compound; space group; theory; remark; energy relative to the composition-weighted average of PbCdSn2Se4 and PbHgSn2Se4 in their Cccm forms [meV/atom]
CdHgPb2Se8Sn4; P2/m, monoclinic; r²SCAN; doubtful: the cell and its end members may not have kept one structure; -0.962